Simulation summary

r2SCAN+rVV10 gives the reaction Cl* + SiMe3* → SiMe3Cl (ligand's removal by a reducing agent's fragment; following SiMe3Cl → SiMe3* + Cl*; the grafted Si is bonded to three Ta of the surface) on bare Ta(110) (1.23 nm² cell) a TS bond length of the longer of the two C–Ta bonds that are cleaved of 3.94 Å and a lower-bound estimate of the transition structure's imaginary frequency of 144 cm⁻¹.